Simulation summary

Q: What does DFT-r2SCAN give for Na2H2ClF3 (Pm)?
A: The lowest ω_opt(Γ) (< 0 if imaginary) is 62.03 cm⁻¹.

Q: What does SevenNet-l3i5 (machine-learned potential) give for Ca2AgMg (Amm2)?
A: The V/N is 29.7 Å^3/atom.

Q: What does r2SCAN+D3(BJ) give for HfSe3 (P2_1/m) (-0.75% uniaxial strain along [010])?
A: The distance from hafnium to the furthest atom in its first coordination sphere is 2.874 angstrom and the average transverse strain is 0.185 %.

Task: estimate the DFT-PBEsol result for Ga3AlN3As (Pm) (-1.2% biaxial strain in the (001) plane).
Answer: lowest ω_opt(Γ) (< 0 if imaginary) 56.26 cm⁻¹

Task: estimate the HISS result for Er2O2S (P-3m1).
Answer: calculated band gap 4.19 eV

Task: estimate the DFT-PBEsol result for AlPN2 (P-4m2) (on the lattice of AlBN2).
Answer: average nearest-neighbor distance ⟨dNN⟩ 1.699 angstrom and P-site bond length averaged over the 4 nearest neighbours 1.682 angstrom

Task: estimate the DFT-r2SCAN result for Ru2PtCu2Al3 (Cmm2).
Answer: V/N 13.5 Å^3/atom

Task: estimate the DFT-HSE06 result for FrMgI3 (P6_3/mmc).
Answer: calculated band gap 4.14 eV